First-principles data

Ag2AuLa2 (space group Amm2, orthorhombic); r²SCAN; ΔEf: -0.47 eV/atom
CrNi7As2Te2 (space group I4/mmm); r²SCAN; minimum Ni–As interatomic distance: 2.31 Å; minimum Cr–Ni interatomic distance: 2.51 Å; minimum Ni–Ni interatomic distance: 2.51 Å; minimum Ni–Te interatomic distance: 2.57 Å
K3HoSi3O9 (space group Pmn21); r²SCAN; mean Bader atomic volume of potassium: 20.5 Å3; mean Bader atomic volume of holmium: 13.1 Å3; mean Bader atomic volume of silicon: 2.8 Å3; mean Bader atomic volume of oxygen: 17.8 Å3
gadolinium iodate (Gd(IO3)3) (space group P21/c, monoclinic); r²SCAN; valence band effective density of states Nv at 300 K: 1.4e+20 cm^-3; separation of the two highest valence bands in the VBM spin channel: 0.00 eV; absolute energy difference between the majority- and minority-spin VBMs: 0.03 eV